{"compound": "NaCdInI4", "space_group": "Pnma", "method": "HSE06", "calculated band gap [eV]": 2.49}
{"compound": "KAsF6", "space_group": "R-3", "method": "HSE06", "calculated band gap [eV]": 8.15}
{"compound": "wurtzite AlAs", "space_group": "P63mc", "method": "HSE06", "calculated band gap [eV]": 2.39, "experimental value": "AlAs (F-43m): band gap = 2.17 eV (300 K)"}
{"compound": "Zn2SiO4 phase II", "method": "HSE06", "calculated band gap [eV]": 4.73, "experimental value": "Zn2SiO4 (willemite, R-3): band gap = 5.4 eV"}
{"compound": "CaHf4O9", "space_group": "I-4", "method": "HSE06", "calculated band gap [eV]": 5.94}
{"compound": "ordered Rb1.875Li0.125AgTbCl6", "space_group": "Fmm2", "method": "HSE06", "remark": "4f levels left out", "calculated band gap [eV]": 5.04}
{"compound": "AgSbO3", "space_group": "Pn-3", "method": "r2SCAN", "calculated band gap [eV]": 0.74, "experimental value": "AgSbO3 (phase not stated): band gap = 2.3 eV"}
{"compound": "LiAlSnTa2WO12", "space_group": "P-421m", "method": "HSE06", "calculated band gap [eV]": 4.33}
{"compound": "ordered Mg0.25Hg0.25Cd0.5Se", "space_group": "I-42m", "method": "HSE06 with spin-orbit coupling", "calculated band gap [eV]": 1.48}
{"compound": "TeO2", "space_group": "Ia-3", "method": "HSE06", "calculated band gap [eV]": 2.34, "experimental value": "TeO2 (amorphous): optical gap = 3.79 eV (UV optical absorption)"}
{"compound": "ThSiO", "space_group": "Cmcm", "method": "r2SCAN", "calculated band gap [eV]": 0.00}
{"compound": "lambda-LaBO3", "method": "HSE06", "calculated band gap [eV]": 6.74}